[CHGNet 0.3.0 (machine-learned potential)] ZrMoN₂ (space group R3̄m), at 10 GPa: average volume per atom = 10.8 Å³/atom
[LDA] Ti2NbTa2C5 (space group R3m), -1% uniaxial strain along [1-100]: average volume per atom = 10.3 Å³/atom